Computed values

With ωB97M-V/SMD//B3LYP-D4, we obtain for aqueous Sc(OH)2(H2O)-OSc(OH)2(H2O) (before any attack on the bond shown by the dash) a Sc(central)–O(leaving) Wiberg index of 0.47, an IAO net charge q(Sc) of the central atom of 1.46 e, an IAO partial charge of the leaving oxygen atom of -0.84 e, an orbital energy of the HOMO of -10.714 eV and an ε$_{LUMO}$ (orbital may be diffuse) of 0.479 eV.